DFT results

## tin(II) oxysulfate (space group P-42₁c), Mn atom occupying a Sn lattice site, 8e site, x = 0.01, y = 0.16, z = 0.13, in the growth limit that most favours the defect
r²SCAN with HSE06 band edges results
remark: further charges may be stable
defect formation energy E^f for a mid-gap Fermi level: 0.69 eV

## Ti₃Bi₆TeO₁₈ (space group P1), Al atom occupying a Ti lattice site, at (0.19, 0.05, 0.42) on Wyckoff site 1a, growth optimized to form this defect
r²SCAN with HSE06 band edges results
remark: further charges may be stable
defect formation energy E^f for a mid-gap Fermi level: 0.63 eV

## Ba4TiN4 (space group P-1), K on Ba's site, site 2i at 0.25 0.73 0.46, in equilibrium with the phases into which the crystal would decompose
r²SCAN with HSE06 band edges results
defect formation energy E^f for a mid-gap Fermi level: 0.89 eV

## CdSnF6 (space group R-3), Nb on Sn's site, in the growth that favours it most
r²SCAN with HSE06 band edges results
remark: further charges may be stable
defect formation energy E^f for a mid-gap Fermi level: -1.53 eV

## InScO₃ (space group R-3), In self-interstitial, growth conditions giving the lowest defect formation energy
r²SCAN with HSE06 band edges results
remark: further charges may be stable
defect formation energy E^f for a mid-gap Fermi level: 1.33 eV

## Hg₂MgS₃ (space group Imm2), Hg self-interstitial, growth conditions giving the lowest defect formation energy
r²SCAN+rVV10 with HSE06 band edges results
remark: further charges may be stable
defect formation energy E^f for a mid-gap Fermi level: 0.61 eV

## Ba3MgNb2O9 (space group P-3m1), Ba on Mg's site, in the growth that favours it most
r²SCAN with HSE06 band edges results
defect formation energy E^f for a mid-gap Fermi level: 2.98 eV

## strontium zinc tungstate (space group P2₁/c), Al atom occupying a Zn lattice site, growth conditions giving the lowest defect formation energy
r²SCAN with HSE06 band edges results
remark: further charges may be stable; The perfect crystal gains by a distortion that a defect or a carrier set off in another calculation, so it is probably unstable at 0 K, and these numbers are for the undistorted form
defect formation energy E^f for a mid-gap Fermi level: -0.84 eV

## ferroelectric LiNbO3 (space group R3c), Cl on O's site, in the growth that favours it most
r²SCAN with HSE06 band edges results
remark: further charges may be stable
defect formation energy E^f for a mid-gap Fermi level: 0.33 eV

## scheelite-type potassium pertechnetate, vanadium atom occupying a Tc lattice site, growth conditions giving the lowest defect formation energy
r²SCAN with HSE06 band edges results
defect formation energy E^f for a mid-gap Fermi level: 2.80 eV

## yttrium pyrosilicate (space group P2₁/m), vanadium atom occupying an Y lattice site, growth conditions giving the lowest defect formation energy
r²SCAN with HSE06 band edges results
remark: further charges may be stable
defect formation energy E^f for a mid-gap Fermi level: 1.26 eV

## GaAl2P3 (space group Cc), interstitial Al, in the growth that favours it most
r²SCAN with HSE06 band edges results
remark: further charges may be stable
defect formation energy E^f for a mid-gap Fermi level: 2.85 eV

## strontium aluminum niobate (space group Fm-3m), vanadium atom occupying a Nb lattice site, growth conditions giving the lowest defect formation energy
r²SCAN with HSE06 band edges results
defect formation energy E^f for a mid-gap Fermi level: 0.89 eV

## MgPdPt2O6 (space group Cmmm), Pt on Pd's site, in equilibrium with the phases into which the crystal would decompose
r²SCAN with HSE06 band edges results
remark: further charges may be stable
defect formation energy E^f for a mid-gap Fermi level: 0.01 eV

## ZnBaAsF (space group P4/nmm), Pm atom occupying a Ba lattice site, growth conditions giving the lowest defect formation energy
r²SCAN with HSE06 band edges results
remark: further charges may be stable
defect formation energy E^f for a mid-gap Fermi level: 0.28 eV

## calcite-type indium orthoborate, B self-interstitial, growth conditions giving the lowest defect formation energy
r²SCAN with HSE06 band edges results
remark: further charges may be stable
defect formation energy E^f for a mid-gap Fermi level: 2.55 eV

## t-zirconium dioxide, Mn atom occupying a Zr lattice site, growth conditions giving the lowest defect formation energy
r²SCAN with HSE06 band edges results
defect formation energy E^f for a mid-gap Fermi level: 1.16 eV

## barium nitride hydride (space group R-3m), Ba self-interstitial, growth conditions giving the lowest defect formation energy
r²SCAN with HSE06 band edges results
defect formation energy E^f for a mid-gap Fermi level: 1.81 eV

## HfBa₂O₄ (space group I4/mmm), La atom occupying a Ba lattice site, growth conditions giving the lowest defect formation energy
r²SCAN with HSE06 band edges results
remark: further charges may be stable
defect formation energy E^f for a mid-gap Fermi level: -0.89 eV

## ScGeSbO₆ (space group P4₂nm), Al atom occupying a Ge lattice site, growth conditions giving the lowest defect formation energy
r²SCAN with HSE06 band edges results
remark: further charges may be stable
defect formation energy E^f for a mid-gap Fermi level: 0.57 eV

## Bi₂BaO₄ (space group C2/m), Ba self-interstitial, growth conditions giving the lowest defect formation energy
r²SCAN+rVV10 with HSE06 band edges results
remark: further charges may be stable
defect formation energy E^f for a mid-gap Fermi level: 3.32 eV

## TaGaSrO₅ (space group C2/c), W atom occupying a Ta lattice site, growth conditions giving the lowest defect formation energy
r²SCAN with HSE06 band edges results
defect formation energy E^f for a mid-gap Fermi level: -0.32 eV

## Bi₂CaO₄ (space group C2/m), Mn atom occupying a Ca lattice site, growth conditions giving the lowest defect formation energy
r²SCAN with HSE06 band edges results
remark: further charges may be stable
defect formation energy E^f for a mid-gap Fermi level: -0.07 eV

## lithium orthoniobate (space group P2/c), Nb vacancy, growth conditions giving the lowest defect formation energy
r²SCAN with HSE06 band edges results
defect formation energy E^f for a mid-gap Fermi level: 4.04 eV

## C₁₂H₁₀CdN₂O₈ (space group P2/c), Cl atom occupying an O lattice site, 4g site at fractional coordinates 0.04, 0.2, 0.61, in equilibrium with the competing phases the host would decompose into
r²SCAN+rVV10 with HSE06 band edges results
remark: further charges may be stable
defect formation energy E^f for a mid-gap Fermi level: 1.17 eV

## Ca2HfO4 (space group Pbam), V on Hf's site, in the growth that favours it most
r²SCAN with HSE06 band edges results
defect formation energy E^f for a mid-gap Fermi level: 0.49 eV

## Y₂Ba₃O₆ (space group I4/mmm), La atom occupying a Ba lattice site, at (0, 0, 0) on Wyckoff site 2a, growth optimized to form this defect
r²SCAN with HSE06 band edges results
remark: further charges may be stable
defect formation energy E^f for a mid-gap Fermi level: -1.67 eV

## aluminium selenide (space group Cc), Mn atom occupying an Al lattice site, at (0, 0.07, 0) on Wyckoff site 4a, growth optimized to form this defect
r²SCAN with HSE06 band edges results
defect formation energy E^f for a mid-gap Fermi level: -0.01 eV

## HfZr3O8 (space group I-42m), Zr on Hf's site, in the growth that favours it most
r²SCAN with HSE06 band edges results
defect formation energy E^f for a mid-gap Fermi level: -0.07 eV

## GaZn₂AgO₄ (space group I-42m), antisite Ga on the Zn sublattice, assuming phase equilibrium with the bulk decomposition products
r²SCAN with HSE06 band edges results
remark: further charges may be stable
defect formation energy E^f for a mid-gap Fermi level: 0.17 eV

## indium antimonate (space group P2₁/c), W atom occupying a Sb lattice site, growth conditions giving the lowest defect formation energy
r²SCAN with HSE06 band edges results
remark: further charges may be stable
defect formation energy E^f for a mid-gap Fermi level: -1.13 eV

## indium niobate (space group P2/c), antisite In on the Nb sublattice, growth conditions giving the lowest defect formation energy
r²SCAN with HSE06 band edges results
defect formation energy E^f for a mid-gap Fermi level: 1.96 eV